Computed values

monoclinic ordered Na1.5Li0.5BF5 [No. 12] | HSE (remark: doubtful: it includes the strain energy of another functional's geometry) | energy of mixing from Li2BF5 and Na2BF5 in the I41/amd structure: -2.610 meV/atom